Calculated properties

Compound, Space group, Method, Ce 5d PDOS per atom integrated over occupied states, Occupied Ce 5d band centre relative to the VBM [eV], Ce 4f PDOS per atom integrated over occupied states, Occupied Ce 4f band centre relative to the VBM [eV], H 1s PDOS per atom integrated over occupied states, Occupied H 1s band centre relative to the VBM [eV]
Ce(HPO3)2, "P-3m1, #164", r2SCAN+rVV10, 1.4, -3.52, 0.8, -1.92, 1.0, -3.69